Computed values

TM run on ordered Sn₀.₅Ge₀.₅O₂ (110) surface in I4₁md, 9.2 Å film (remark: doubtful: it includes the strain energy of another functional's geometry) finished: surface energy = 1.22 J/m²
r²SCAN+SOC run on ScGeTe₃, free-standing 2D crystal finished: work function = 5.41 eV